Calculated properties

Calculations on a free-standing rutile (P42/mnm) TiO2(110) slab with 3 cation layers (bare) with r²SCAN+rVV10 (remark: not checked against measurements; these methods wrongly put other TiO2 phases below rutile) yield a total energy minus that of the bulk rutile (P42/mnm) phase of 465.8 meV per cation.